DFT results

| crystal | case | functional | remark | infrared intensity per cell for polarization perpendicular to the surface [km/mol] |
|---|---|---|---|---|
| OH-terminated amorphous SiO₂ (4.1 OH nm⁻²) | band of the bend of OH bonded to Si (mixed with the Si-O stretch of OH bonded to Si; the lower in wavenumber of 2 such; 2 modes per cell) at the reacting site after the step O-H* + SiMe3Cl → O-SiMe3* + HCl, 1.5 nm² per periodic cell | rev-vdW-DF2 | not checked against measurements; one small patch, and a learned potential made the glass; the product may have lower forms | 7.0 |